isolated Ar⁰–Re⁰ atom pair, lowest electronic state found, relative to the separate atoms
functional: scalar-relativistic PBE0
remark: not checked against measurements; lacks spin-orbit coupling, which matters here
V(r = 2.8 Å): 0.392 eV
V(r = 3 Å): 0.234 eV
V(r = 3.25 Å): 0.116 eV
V(r = 3.5 Å): 0.052 eV

isolated Sb⁰–La⁰ atom pair, lowest electronic state found, relative to the separate atoms
functional: scalar-relativistic Hartree-Fock
remark: not checked against measurements
V(r = 0.35 Å): 10271.2 eV
V(r = 0.4 Å): 7160.8 eV
V(r = 0.45 Å): 5128.2 eV
V(r = 0.5 Å): 3760.5 eV
V(r = 0.6 Å): 2075.0 eV
V(r = 0.7 Å): 1249.7 eV

isolated Mg⁰–Ga⁰ atom pair, lowest electronic state found, relative to the separate atoms
functional: scalar-relativistic Hartree-Fock
remark: not checked against measurements
V(r = 1.1 Å): 40.37 eV
V(r = 1.2 Å): 27.81 eV
V(r = 1.3 Å): 19.78 eV
V(r = 1.4 Å): 14.36 eV
V(r = 1.5 Å): 10.55 eV
V(r = 1.6 Å): 7.775 eV

isolated S⁰–Pd⁰ atom pair, lowest electronic state found, relative to the separate atoms
functional: scalar-relativistic CCSD(T)
remark: not checked against measurements
V(r = 1.2 Å): 37.52 eV
V(r = 1.3 Å): 22.39 eV
V(r = 1.4 Å): 12.75 eV
V(r = 1.5 Å): 6.544 eV
V(r = 1.6 Å): 2.575 eV
V(r = 1.8 Å): -1.385 eV

isolated Si⁰–Cd⁰ atom pair, lowest electronic state found, relative to the separate atoms
functional: scalar-relativistic ωB97M-V
remark: not checked against measurements
V(r = 0.5 Å): 1253.3 eV
V(r = 0.6 Å): 723.1 eV
V(r = 0.7 Å): 446.3 eV
V(r = 0.8 Å): 281.6 eV
V(r = 0.9 Å): 173.0 eV
V(r = 1 Å): 107.6 eV

isolated S⁰–Ca⁰ atom pair, lowest electronic state found, relative to the separate atoms
functional: scalar-relativistic CCSD(T)
remark: not checked against measurements
V(r = 1 Å): 82.11 eV
V(r = 1.1 Å): 52.64 eV
V(r = 1.2 Å): 34.74 eV
V(r = 1.4 Å): 16.33 eV
V(r = 1.5 Å): 10.81 eV
V(r = 1.6 Å): 6.347 eV

isolated Ge⁰–Br⁰ atom pair, lowest electronic state found, relative to the separate atoms
functional: scalar-relativistic Hartree-Fock
remark: not checked against measurements
V(r = 0.6 Å): 1017.8 eV
V(r = 0.7 Å): 571.0 eV
V(r = 0.8 Å): 328.5 eV
V(r = 0.9 Å): 200.1 eV
V(r = 1 Å): 127.7 eV
V(r = 1.1 Å): 83.74 eV

an isolated pair of neutral Ca and Cu atoms, lowest electronic state found, relative to the separate atoms
functional: scalar-relativistic CCSD(T)
remark: not checked against measurements
V(r = 2 Å): 0.430 eV
V(r = 2.2 Å): -0.496 eV

isolated He⁰–Bi⁰ atom pair, lowest electronic state found, relative to the separate atoms
functional: scalar-relativistic ωB97M-V
remark: not checked against measurements
V(r = 0.1 Å): 10045.0 eV
V(r = 0.125 Å): 6830.6 eV
V(r = 0.15 Å): 4853.7 eV
V(r = 0.2 Å): 2709.9 eV
V(r = 0.25 Å): 1686.6 eV
V(r = 0.3 Å): 1125.1 eV

isolated Fe⁰–Tc⁰ atom pair, lowest electronic state found, relative to the separate atoms
functional: scalar-relativistic MP2
remark: not checked against measurements
V(r = 0.7 Å): 530.0 eV
V(r = 0.8 Å): 292.9 eV
V(r = 0.9 Å): 167.0 eV
V(r = 1 Å): 95.84 eV
V(r = 1.1 Å): 53.60 eV

an isolated pair of neutral Cr and W atoms, lowest electronic state found, relative to the separate atoms
functional: scalar-relativistic ωB97M-V
remark: not checked against measurements; lacks spin-orbit coupling, which matters here
V(r = 1 Å): 120.7 eV
V(r = 1.1 Å): 69.37 eV
V(r = 1.2 Å): 38.91 eV
V(r = 1.3 Å): 20.86 eV
V(r = 1.4 Å): 10.47 eV
V(r = 1.5 Å): 4.808 eV

an isolated pair of neutral Be and Rb atoms, lowest electronic state found, relative to the separate atoms
functional: scalar-relativistic CCSD(T)
remark: not checked against measurements
V(r = 0.1 Å): 10255.7 eV
V(r = 0.125 Å): 7096.6 eV
V(r = 0.15 Å): 5128.9 eV
V(r = 0.2 Å): 2951.7 eV
V(r = 0.25 Å): 1887.9 eV
V(r = 0.3 Å): 1304.3 eV

an isolated pair of neutral P and Mn atoms, lowest electronic state found, relative to the separate atoms
functional: scalar-relativistic ωB97M-V
remark: not checked against measurements
V(r = 0.2 Å): 7229.5 eV
V(r = 0.25 Å): 4628.9 eV
V(r = 0.3 Å): 3037.6 eV
V(r = 0.35 Å): 2057.3 eV
V(r = 0.4 Å): 1445.5 eV
V(r = 0.45 Å): 1046.0 eV

isolated Fe⁰–Os⁰ atom pair, lowest electronic state found, relative to the separate atoms
functional: scalar-relativistic MP2
remark: not checked against measurements; lacks spin-orbit coupling, which matters here; less sure, as one determinant describes the pair poorly
V(r = 1.8 Å): -0.039 eV
V(r = 2 Å): -1.426 eV

isolated Mn⁰–Xe⁰ atom pair, lowest electronic state found, relative to the separate atoms
functional: scalar-relativistic PBE0
remark: not checked against measurements
V(r = 0.7 Å): 657.4 eV
V(r = 0.8 Å): 411.6 eV
V(r = 0.9 Å): 265.9 eV
V(r = 1 Å): 171.7 eV
V(r = 1.1 Å): 112.3 eV
V(r = 1.2 Å): 76.07 eV

isolated K⁰–Hg⁰ atom pair, lowest electronic state found, relative to the separate atoms
functional: scalar-relativistic MP2
remark: not checked against measurements
V(r = 0.4 Å): 4078.4 eV
V(r = 0.45 Å): 2891.0 eV
V(r = 0.6 Å): 1193.3 eV
V(r = 0.7 Å): 702.4 eV
V(r = 0.8 Å): 421.9 eV
V(r = 0.9 Å): 262.5 eV

isolated Cr⁰–Xe⁰ atom pair, lowest electronic state found, relative to the separate atoms
functional: scalar-relativistic r2SCAN
remark: not checked against measurements
V(r = 2.2 Å): 1.980 eV
V(r = 2.4 Å): 0.907 eV
V(r = 2.6 Å): 0.411 eV
V(r = 2.8 Å): 0.180 eV
V(r = 3 Å): 0.072 eV
V(r = 3.25 Å): 0.011 eV

isolated Rh⁰–Pb⁰ atom pair, lowest electronic state found, relative to the separate atoms
functional: scalar-relativistic CCSD(T)
remark: not checked against measurements; lacks spin-orbit coupling, which matters here
V(r = 1.1 Å): 200.0 eV
V(r = 1.2 Å): 130.5 eV
V(r = 1.3 Å): 85.35 eV
V(r = 1.4 Å): 55.00 eV
V(r = 1.5 Å): 34.44 eV
V(r = 1.6 Å): 20.75 eV

isolated K⁰–Tc⁰ atom pair, lowest electronic state found, relative to the separate atoms
functional: scalar-relativistic Hartree-Fock
remark: not checked against measurements
V(r = 2 Å): 4.856 eV
V(r = 2.2 Å): 3.079 eV
V(r = 2.4 Å): 2.062 eV
V(r = 2.6 Å): 1.445 eV

isolated Ga⁰–I⁰ atom pair, lowest electronic state found, relative to the separate atoms
functional: scalar-relativistic MP2
remark: not checked against measurements
V(r = 2.2 Å): -3.082 eV

isolated Ru⁰–Ba⁰ atom pair, lowest electronic state found, relative to the separate atoms
functional: scalar-relativistic MP2
remark: not checked against measurements
V(r = 0.9 Å): 423.6 eV
V(r = 1 Å): 265.0 eV
V(r = 1.1 Å): 165.1 eV
V(r = 1.2 Å): 102.0 eV
V(r = 1.3 Å): 62.14 eV
V(r = 1.4 Å): 36.90 eV

isolated Tc⁰–Au⁰ atom pair, lowest electronic state found, relative to the separate atoms
functional: scalar-relativistic ωB97M-V
remark: not checked against measurements
V(r = 0.9 Å): 425.3 eV
V(r = 1 Å): 259.4 eV
V(r = 1.1 Å): 161.2 eV
V(r = 1.2 Å): 101.6 eV
V(r = 1.3 Å): 64.78 eV
V(r = 1.4 Å): 41.69 eV

isolated Cr⁰–Se⁰ atom pair, lowest electronic state found, relative to the separate atoms
functional: scalar-relativistic PBE0
remark: not checked against measurements
V(r = 1.2 Å): 44.01 eV
V(r = 1.3 Å): 27.73 eV
V(r = 1.4 Å): 16.87 eV
V(r = 1.5 Å): 9.823 eV
V(r = 1.6 Å): 5.064 eV
V(r = 1.8 Å): -0.130 eV

an isolated pair of neutral Li and Hg atoms, lowest electronic state found, relative to the separate atoms
functional: scalar-relativistic r2SCAN
remark: not checked against measurements
V(r = 1.5 Å): 6.031 eV
V(r = 1.6 Å): 4.262 eV
V(r = 1.8 Å): 2.114 eV
V(r = 2 Å): 0.903 eV
V(r = 2.2 Å): 0.276 eV
V(r = 2.4 Å): -0.032 eV

isolated S⁰–Ti⁰ atom pair, lowest electronic state found, relative to the separate atoms
functional: scalar-relativistic Hartree-Fock
remark: not checked against measurements
V(r = 1.6 Å): 4.497 eV
V(r = 1.8 Å): 0.017 eV

isolated La⁰–Hf⁰ atom pair, lowest electronic state found, relative to the separate atoms
functional: scalar-relativistic MP2
remark: not checked against measurements; lacks spin-orbit coupling, which matters here; far from CCSD(T), as second order isn't enough
V(r = 1.8 Å): 6.983 eV

isolated Br⁰–Sb⁰ atom pair, lowest electronic state found, relative to the separate atoms
functional: scalar-relativistic MP2
remark: not checked against measurements
V(r = 1.6 Å): 17.28 eV
V(r = 1.8 Å): 5.674 eV
V(r = 2 Å): 0.396 eV
V(r = 2.2 Å): -1.782 eV
V(r = 2.4 Å): -2.467 eV

isolated Ca⁰–Ni⁰ atom pair, lowest electronic state found, relative to the separate atoms
functional: scalar-relativistic Hartree-Fock
remark: not checked against measurements
V(r = 1.8 Å): 5.775 eV
V(r = 2 Å): 3.789 eV

isolated Ar⁰–Cu⁰ atom pair, lowest electronic state found, relative to the separate atoms
functional: scalar-relativistic Hartree-Fock
remark: not checked against measurements
V(r = 1.1 Å): 47.57 eV
V(r = 1.2 Å): 31.66 eV
V(r = 1.3 Å): 21.06 eV
V(r = 1.4 Å): 14.03 eV
V(r = 1.5 Å): 9.420 eV
V(r = 1.6 Å): 6.411 eV

isolated Li⁰–Cs⁰ atom pair, lowest electronic state found, relative to the separate atoms
functional: scalar-relativistic ωB97M-V
remark: not checked against measurements
V(r = 0.1 Å): 10932.6 eV
V(r = 0.125 Å): 7569.0 eV
V(r = 0.15 Å): 5541.8 eV
V(r = 0.2 Å): 3283.2 eV
V(r = 0.25 Å): 2079.3 eV
V(r = 0.3 Å): 1381.9 eV

an isolated pair of neutral Ne and Ba atoms, lowest electronic state found, relative to the separate atoms
functional: scalar-relativistic ωB97M-V
remark: not checked against measurements
V(r = 3.25 Å): 0.081 eV
V(r = 3.5 Å): 0.046 eV

isolated F⁰–Ir⁰ atom pair, lowest electronic state found, relative to the separate atoms
functional: scalar-relativistic LDA
remark: not checked against measurements
V(r = 0.5 Å): 1016.8 eV
V(r = 0.6 Å): 546.3 eV
V(r = 0.7 Å): 301.7 eV